amorphous InGaZnO4 of low density (4.75 g/cm³), O atom (neighbours Ga at 1.84 Å (which has 3 O), Ga at 1.87 Å (4 O), In at 2.34 Å (5 O); 2.59 Å from the defect) at an O vacancy holding two H (charge 0; as two H on metals; the missing O was bonded to 2 In, 1 Ga and 1 Zn; nearest metals In at 2.0 Å, Ga at 2.3 Å, In at 2.5 Å, Zn at 2.5 Å and Zn at 3.4 Å); r²SCAN (remark: not checked against measurements; a learned potential made the glass; with the core hole its sign may differ); initial-state O 1s binding energy relative to the average for oxygen in the defect-free film: -0.04 eV; ΔEB(O 1s, initial state) with respect to the same site in the defect-free cell: -0.54 eV
β-Si3N4(0001) with NH2 and NH coverages of 6.0 and 6.0 nm⁻², band of the Si-N stretch of NH bonded to Hf and Si (mixed with the motion of the slab's own bonds; one mode per cell) at the reacting site after the step N-H* + Hf(NMe2)4 → N-Hf(NMe2)3* + HNMe2, cell area 1.5 nm²; rev-vdW-DF2 (remark: not checked against measurements; the product may have lower forms); infrared intensity I⊥ (per cell, field perpendicular to the surface plane): 99 km/mol
the Mo vacancy on Al/Mo-terminated A15 Mo3Al(211), ideal cut, lowest-energy termination; GGA-PBEsol (remark: not checked against measurements; this ideal face wouldn't be stable in equilibrium); effective formation energy, measured from the perfectly stoichiometric bulk crystal at 300 °C: 0.31 eV
HCHO on bare CoSi2(111) terminated by a Si-Co-Si trilayer, associative (non-dissociative) adsorption at 0.91 nm⁻²; rev-vdW-DF2 (remark: not checked against measurements); adsorbate binding energy Eb (more negative = stronger binding): -1.31 eV
hydroxylated α-Al2O3(0001) surface with 15.3 bridging OH groups per nm², C atom (in C9H24HfN3; bonded to 2 H, N and C; one of 3 alike) of the adsorbed product of the step O-H* + Hf(NEtMe)4 → O-Hf(NEtMe)3* + HNEtMe, coverage 0.73 × 10¹⁴ cm⁻²; r²SCAN+rVV10 (remark: the product may have lower forms); minimum C–H bond length: 1.09 Å; longest C-H bond distance: 1.10 Å; C-N bond distance: 1.46 Å; C–C bond length: 1.53 Å; vertical offset Δz from the highest non-H atom of the pre-adsorption surface: 3.7 Å
HfCp(NMe2)3 adsorbed on hydroxylated wurtzite ZnO(10-10), with 3.0 terminal OH, 3.0 bridging OH and 3.0 H2O per nm², associative (non-dissociative) adsorption at 0.75 nm⁻²; ωB97M-V//r²SCAN+rVV10 (remark: not checked against measurements; at best metastable, as a reacted form is lower in r2SCAN+rVV10); adsorbate binding energy Eb (more negative = stronger binding): -1.01 eV
gaseous Ta(NEt)H3; PBE0-D3(BJ); Ta-N bond distance, center to ligand: 1.733 Å; Ta-H bond distance, center to ligand: 1.780 Å; central Ta atomic charge from intrinsic atomic orbitals: 1.16 e; q_Bader(Ta), central atom: 2.24 e
WN (Pm-3m), H bound to the N vacancy, hydrogen absorbed from gaseous H2 at a site bordered by 4 W, counting the cost of creating the vacancy by moving one N to its elemental phase; r²SCAN+rVV10 on rescaled r²SCAN geometries (remark: not checked against measurements); solution energy without ZPE correction: 2.21 eV; ZPE-corrected solution energy (ZPE from r2SCAN): 2.24 eV
gas-phase reaction SiCl4 → SiCl3 + Cl; ωB97M-V//PBE0-D3(BJ); DH_298 (bond dissociation enthalpy): 462.3 kJ mol⁻¹; Gibbs energy change on reaction at 298 K and 1 bar: 417 kJ mol⁻¹; Gibbs energy change on reaction at 500 K and 1 bar: 385 kJ mol⁻¹; Gibbs energy change on reaction at 700 K and 1 bar: 354 kJ mol⁻¹
slab model of the orthorhombic Pca21 HfO2 (001) surface (free-standing, 8 cation layers), polar axis: c, cell area: 26 Å², H2O uptake: 2 per face per cell, face labels: as-cut polarization; HSE06 on r²SCAN+rVV10 geometries (remark: not checked against measurements); energy of the parent bulk crystal relative to the bulk monoclinic (P21/c) phase: 72.4 meV per cation
dissociative (e,2e) reaction of gas-phase CF3CHF leading to neutral C2HF3 and the F⁺ ion, parent molecule: 1,2,2,2-tetrafluoroethyl radical; PBE0-D3(BJ)//ωB97X-D3(BJ) (remark: not checked against measurements); Eth (thermochemical, 0 K): 20.37 eV
reaction MoHCp(CO)3* + O* → MoH(cyclo[CCHCHCHCH])(CO)3* + OH* on Mo(110); RPBE//rev-vdW-DF2 (remark: a much lower path may exist); ΔE‡ from the separately adsorbed reactants: 3.11 eV
F⁻-induced Si–C bond rupture in Si(CH2SiH3)(OH)2-CH2SiH3 (a molecular model of SiC or SiCO) in aqueous media, microsolvated by 3 extra waters, 1 mol/L etchant, associative route; PBE0-D3(BJ)/SMD//B3LYP-D4 (remark: this method missed its lab check); Gibbs free energy of the reactant complex relative to the separated reactants at 25 °C: 16.1 kJ mol⁻¹; activation free energy from the separated reactants to the first transition state (Si–F bond formation) at 25 °C: 57.4 kJ mol⁻¹; free energy ΔG of the reaction intermediate referenced to infinitely separated reactants (adduct, 25 °C): 55.8 kJ mol⁻¹; Gibbs free energy of TS2 (Si–C bond cleavage with H transfer) relative to the separated reactants at 25 °C: 143.3 kJ mol⁻¹; ΔG of the product complex vs. separated reactants (25 °C): -47.2 kJ mol⁻¹
KIn4 (I4/mmm), geometry optimized at the r²SCAN level; r²SCAN + SOC + Boltzmann transport with a constant mean free path (remark: the same calculation in r2SCAN missed its lab check; the mean Hall coefficient's sign depends on the scattering that is assumed; so anisotropic that a polycrystal's value can lie far from the mean); Hall carrier concentration nH at 295 K (from the magnitude of the mean RH): 2.52 ×10²² cm⁻³; Hall mobility per nm of mean free path at 295 K: 1.04 cm²/(V s)
clean (111) surface of copper, C atom (bonded to 2 H and 2 C) of intact adsorbed Si(nPr)(OMe)3, coverage 0.67 × 10¹⁴ cm⁻²; PBEsol ΔSCF on r²SCAN+rVV10 geometries (remark: not checked against measurements); core-level C 1s binding-energy shift (relative to C bonded to 2 H and 2 C in gaseous Si(nPr)(OMe)3, after adding the adsorbate-free surface's work function): -0.83 eV
free-standing monolayer 1H-MoS2 with a 21.8°, Mo-Mo-bonded 5-7 tilt boundary and one adsorbed Cu atom; HSE06+rVV10 on r²SCAN+rVV10 geometries (remark: not checked against measurements; leaving the opening costs more); Eb for penetration through the sheet, from the landing site: 1.14 eV; through-plane migration barrier across the sheet from the deepest site: 1.18 eV